When Al8NP7 (space group P-4m2) is calculated with PET-OMat-S (machine-learned potential), the Voigt–Reuss–Hill shear modulus is 48.52 GPa, the aggregate Young's modulus Y (VRH) is 123.0 GPa, the C11 is 165.2 GPa, the C12 is 34.95 GPa, the C13 is 66.51 GPa and the C33 is 128.8 GPa.